DFT results

Calculations on Y2CrO6 [I-42m] with r2SCAN yield an electron polaron coupling constant α of 3.47, a polaron binding energy for electrons of 212 meV, a m*_pol (electron) of 3.7 m_e, a valence-band Fröhlich constant of 5.04, a binding energy of the hole polaron of 318 meV and an averaged LO-phonon energy ELO of 58 meV.
With r2SCAN, we obtain for In6TeO12 [R-3] an electron polaron coupling constant α of 1.18, a polaron binding energy for electrons of 70 meV, a m*_pol (electron) of 0.26 m_e and an averaged LO-phonon energy ELO of 58 meV.